{"compound": "rhodium silicide Rh3Si", "space_group": "No. 140", "system": "(101) surface plane, t_film = 4.3 Å", "method": "r2SCAN", "DOS within ~0.2 eV of EF [states/eV per atom]": 1.256}
{"compound": "Ta (elemental tantalum)", "space_group": "No. 229", "measured": "a = 3.302 Å (bcc, 293 K), density 16.6 g/cm³ (bulk)", "method": "r2SCAN", "unit-cell edge length a [Å]": 3.311, "calculated density [g/cm^3]": 16.56, "mean NN distance [Å]": 2.867, "average bond length from Ta to its 8 closest atoms [Å]": 2.867}